Computed values

With r2SCAN+rVV10, we obtain for the reaction N2(g) → N2* (addition to dangling bonds; one N atom bonds to each site) at an atom of a step's edge and a top atom bonded to it (bare C and bare Si) on H-precovered 4H-SiC(0001) surface with bilayer steps, bare only where the reaction needs open sites (lateral cell area of 2.62 nm²) (remark: not checked against measurements) a precursor-state adsorption energy before reaction (negative = bound) of -0.25 eV and an energy change on going from the separated reactants to the product of 0.84 eV.